DFT-LDA run on HfRuN2 (P3m1) (remark: doubtful: the cells may differ in a second way, such as a distortion that only some of them made, so their differences needn't come from the stated change) finished: density of states within about 0.2 eV of the Fermi level = 0.259 states/eV per atom
GGA-PBE run on orthorhombic InSb (No. 59), (100)-plane biaxial strain: -0.5% finished: density of states within about 0.2 eV of the Fermi level = 0.617 states/eV per atom, mean Fermi velocity = 7.896 10⁵ m/s, energy relative to the unstrained cell = 0.260 meV/atom, mean in-plane stress, positive in tension = -0.280 GPa
GGA-PBE run on monoclinic NbNiGe2Si2 (No. 5), at 10 GPa finished: density of states within about 0.2 eV of the Fermi level = 0.653 states/eV per atom
rSCAN run on trigonal HfWN2 (No. 156) finished: density of states within about 0.2 eV of the Fermi level = 0.234 states/eV per atom, mean Fermi velocity = 2.262 10⁵ m/s